compound & symmetry & functional & formation energy per atom [eV atom⁻¹] \\
\hline
Na₅NiO₂S & P4/mmm, #123 & r²SCAN & -1.24 \\
K₄Ba₃V₄O₁₅ & R3̄m, #166 & r2SCAN+U & -2.64 \\
KMn₂NS & I4mm, #107 & r2SCAN+rVV10 & -0.81 \\
Ca₆La₃C & R3̄m, #166 & PBE & -0.01 \\